Computed values

| Compound | Theory | Remark | Breaking Ru-F bond distance at the TS [Å] | Fluorine-aluminum distance in the activated complex (bond being formed) [Å] | Magnitude of the imaginary vibrational wavenumber at the saddle point, slab kept rigid [1/cm] | net QTAIM charge on the adsorbate in the transition state [e] |
|---|---|---|---|---|---|---|
| the reaction RuOF4* + Al* → RuOF3* + AlF* on Ru(0001) | rev-vdW-DF2 | further bonds break past the saddle | 2.01 | 2.58 | 125 | -0.59 |